Nb4W5Ta in P4/mmm | DFT (PBEsol) | volume 16.5 Å³ per atom
WMoRu5Ir in P1 | DFT (PBEsol) | energy of formation -0.15 eV per atom
Bi2Te3 in Fdd2 | DFT (PBEsol) | longest distance from Bi to its first shell of neighbours 3.309 Å
TaWSSe3 in P-3m1 | DFT-LDA | density of states within about 0.4 eV of the Fermi level 0.350 states/eV per atom
K2TeO4 in I4/mmm, keeping the Rb2TeO4 lattice | DFT (PBEsol) | mean electron mass 0.60 electron masses
Hg2Zn3Se3Te2 in Cm | DFT (PBEsol) | volume 27.0 Å³ per atom
MnAuSe4 in P2/m, spins parallel | DFT (PBEsol) | theoretical band gap 0.00 eV
Pt4Ni4Ga in I4/mmm | AM05 (remark: doubtful: it includes the strain energy of another functional's geometry) | energy of formation -0.24 eV per atom
HfNb2Pd15Si3 in Cmmm, uniaxial [010] strain of +1.6% | BEEF-vdW | density of states within about 0.4 eV of the Fermi level 0.659 states/eV per atom
VGaO3 in P63/mmc | r2SCAN meta-GGA | lattice constant a 3.175 Å | lattice constant c 11.90 Å | density 5.390 g/cm³ | mean distance to the nearest neighbour 1.952 Å
La2Te2HF in P-6m2 | DFT (PBEsol) | static permittivity 16.6
Pb2SnZnSe4 in Pm | DFT-LDA | theoretical smallest direct gap 0.667 eV
CaYLi2Pb2 in P-3m1 | r2SCAN+SOC | density of states within about 0.2 eV of the Fermi level 0.410 states/eV per atom
FeSbO4 in I41md, ferromagnetic (001) planes stacked antiferromagnetically | SCAN (remark: doubtful: it includes the strain energy of another functional's geometry) | energy relative to the ferromagnetic start -459.3 meV per Fe atom
zinc-blende ZnSe in F-43m, [110], [001] shear strain component = +2.4% | r2SCAN+D3(BJ) | theoretical band gap 1.72 eV [observed: unstrained ZnSe (F-43m): band gap 2.71 eV (direct)]
La2Sn2O7 pyrochlore, uniaxially strained by -3% along [001], zero transverse strain | revTPSS | mean electron mass 0.34 electron masses